Calculated properties

| Crystal | System | Method | Remark | Preferred charge state in the p-type limit (Fermi level at the Si<sub>0.5</sub>Ge<sub>0.5</sub> VBM) [e] | Equilibrium charge state with E<sub>F</sub> at the conduction band edge of Si<sub>0.5</sub>Ge<sub>0.5</sub> [e] |
|---|---|---|---|---|---|
| Si vacancy near the interface of coherently strained Si<sub>0.5</sub>Ge<sub>0.5</sub> on a Si(001) substrate | 2.1 Å into the Si0.5Ge0.5 from interface 1, at a site bonded to 1 Ge + 3 Si | HISS | one site in one model; shallow levels aren't counted | 0.00 | -2 |